We ran r²SCAN+rVV10 on rhombohedral BiYO3 (R3c, No. 161) and found that its E_f is -2.6 eV per atom.

When monoclinic GeAsTe3 (P21/m, No. 11) is calculated with r²SCAN+rVV10 (remark: without scattering by electrons; metallic, and in good metals electrons carry most of the heat; the lattice part leaves out scattering by electrons, so may be too high), the charge-carrier thermal conductivity LσT at room temperature calculated with r²SCAN is 5.20 W/mK, the BTE-calculated LTC along the a axis at room temperature using r2SCAN is 0.45 W/mK, the κ_L along b at room temperature (r2SCAN, phonon BTE) is 1.10 W/mK, the κ_L along c at room temperature (r2SCAN-BTE) is 0.66 W/mK, the direction-averaged phonon thermal conductivity of the isotopically pure crystal at room temperature from the Boltzmann transport equation with r2SCAN is 0.78 W/mK and the LTC in the direction of easiest heat flow at room temperature from the phonon Boltzmann equation at the r2SCAN level is 1.10 W/mK.

We ran Boltzmann equation in r²SCAN on Be2TeSe (I-42d) and found that its r2SCAN BTE coherent share of κ_lat at room temperature is 0.00 %, its max/min LTC anisotropy at room temperature (DFT-r2SCAN + BTE) is 1.01, its κ_lat along the lowest-conductivity axis (T = 300 K, BTE, r²SCAN) is 42.04 W/mK, its mean fractional phonon linewidth at room temperature from r²SCAN Boltzmann transport calculations is 0.30 % and its mean phonon thermal conductivity at room temperature calculated with the r2SCAN functional is 42.2 W/mK.

We ran r²SCAN, intrinsic part, bands filled at 300 K on monoclinic Nb3ScC4 (C2/m, No. 12) and found that its r2SCAN spin Hall conductivity with spin polarization parallel to the spin current is 91 ħ/e S/cm and its intrinsic spin Hall conductivity calculated with r²SCAN is -139 ħ/e S/cm.

We ran AMSET without the carriers' screening of phonons (r²SCAN's bands fitted to HSE06's, with spin-orbit coupling) on monoclinic GaZnLuO4 (P2/m, No. 10) (temperature: 600, bands: hse06, carriers: holes, doping: 19) and found that its μ_p at 600 K from AMSET is 1 cm²/Vs, its AMSET-calculated p-type mobility at 600 K along the axis with the second-highest mobility is 1 cm²/Vs, its relative contribution of polar optical phonons to hole scattering in the pure crystal at 600 K is 98 %, its intrinsic hole–polar-phonon scattering rate at 600 K is 665.8 per ps, its hole drift mobility μ computed using AMSET at a carrier density of 10¹⁹ cm⁻³ and 600 K is 1 cm²/Vs and its AMSET electrical conductivity at 600 K for a hole concentration of 10¹⁹ cm⁻³ is 1 S/cm.

We ran DD-r²SCANH with spin-orbit coupling on In3SbS6 (P21/m) and found that its calculated electronic band gap is 1.8 eV.

We ran HSE on monoclinic metaarsenic acid (P21/c, No. 14) and found that its E_f is -1.1 eV per atom.

We ran r²SCAN with independent particles and HSE06's gap, at long wavelengths on CaMgB2O5 (P21/c) (gap: HSE06, wavelength: 589, thickness: 500) and found that its static refractive index in the independent-particle approximation is 1.65 and its long-wavelength birefringence in the independent-particle approximation is 0.040.

We ran r²SCAN on La6CoHg2 (Amm2) and found that its density is 7.98 g/cm^3, its E_compound − E_competing phases is 40 meV per atom, its cohesive energy is 3.53 eV per atom and its DOS at the Fermi level is 0.74 per eV per atom.

When Rh2TeO6 (P42/mnm) is calculated with r²SCAN, the density is 7.27 g/cm^3, the E_compound − E_competing phases is 4 meV per atom and the cohesive energy is 4.34 eV per atom.

We ran Boltzmann equation in the hybrid HSE06 on monoclinic NiCu2SiO5 (C2/m, No. 12) and found that its relative weight of the Wigner coherence term in κ_lat at room temperature (BTE with the HSE06 hybrid functional) is 8.67 % and its average phonon linewidth as a percentage of frequency at room temperature from a BTE calculation at the HSE06 level is 2.92 %.

When monoclinic Bi2CaSe4 (Pm, No. 6) (NSP calculation) is calculated with r²SCAN, the density is 6.23 g/cm^3 and the cohesive energy is 3.33 eV per atom.

When cubic BeZn3Se4 (P-43m, No. 215) is calculated with an optimally tuned hybrid with spin-orbit coupling, the calculated electronic band gap is 3.5 eV.

When orthorhombic Sc3AsS2 (Immm, No. 71) is calculated with r²SCAN, the E_f is -2.0 eV per atom.

We ran r²SCAN on the tetragonal La4GeTe3(101) surface (I4/mmm, No. 139) and found that its specific surface energy is 0.7 J m⁻².

We ran Boltzmann equation in r²SCAN on YTa3O9 (P21/m) (temperature: 300) and found that its direction-averaged lattice contribution to the thermal conductivity at room temperature from Boltzmann transport theory at the r2SCAN level is 7.25 W/mK, its r2SCAN phonon thermal conductivity κ_ph in the direction of poorest heat conduction at room temperature is 5.42 W/mK, its max/min LTC anisotropy at room temperature (DFT-r2SCAN + BTE) is 1.62, its mean fractional phonon linewidth at room temperature from r²SCAN Boltzmann transport calculations is 1.97 % and its r2SCAN BTE coherent share of κ_lat at room temperature is 8.72 %.